Computed values

When Zr_Ga in chromium gallium carbide MAX phase (site fraction 1/8) is calculated with vdW-DF3-opt1, the density of states within about 0.4 eV of the Fermi level is 0.851 states/eV per atom. We ran GGA-PBEsol on Co3Ni [No. 194] and found that its density of states within about 0.4 eV of the Fermi level is 0.830 states/eV per atom, its spin polarisation near the Fermi level is -53.46 % and its largest spin moment on one atom is 1.693 μB. We ran HISS on Mg_Zr^0 in Mg3Zr [No. 123] (supercell of 32 atoms) and found that its density of states within about 0.4 eV of the Fermi level is 0.475 states/eV per atom. When ordered Zr0.5Ti0.5SSe [No. 12] is calculated with LDA, the density of states within about 0.4 eV of the Fermi level is 0.347 states/eV per atom. We ran HSE on B_i^0 in PtCo7Si3Ge [No. 6] (supercell of 24 atoms) and found that its density of states within about 0.4 eV of the Fermi level is 0.221 states/eV per atom, its spin polarisation near the Fermi level is 8.19 %, its net spin moment of the cell is 14.98 μB and its largest spin moment on one atom is 1.650 μB. We ran GGA-PBEsol on Pb_Bi in La5Cu2Bi [No. 140] (site fraction 1/4) and found that its density of states within about 0.4 eV of the Fermi level is 1.273 states/eV per atom. When Ga_Al^0 in Hf2Ga2Al [No. 43] (supercell of 30 atoms) is calculated with AM05, the density of states within about 0.4 eV of the Fermi level is 0.489 states/eV per atom. When SrAg3Se3 [No. 148] is calculated with r²SCAN+SOC, the density of states within about 0.4 eV of the Fermi level is 0.663 states/eV per atom. We ran HSEsol on In substituting for Sc in ScTe2 [C2/m] (1 in 10) (remark: doubtful: the cells may differ in a second way, such as a distortion that only some of them made, so their differences needn't come from the stated change) and found that its density of states within about 0.4 eV of the Fermi level is 0.103 states/eV per atom. When Se_Te^0 in TaWSe3Te [No. 44] (supercell of 24 atoms) is calculated with LDA, the density of states within about 0.4 eV of the Fermi level is 0.416 states/eV per atom. We ran r²SCAN on Co2NiCuAl4 [Amm2] and found that its density of states within about 0.4 eV of the Fermi level is 0.462 states/eV per atom. We ran GGA-PBEsol on Al_Ga in PtPdAgGa [No. 99] (site fraction 1/8) and found that its density of states within about 0.4 eV of the Fermi level is 0.261 states/eV per atom.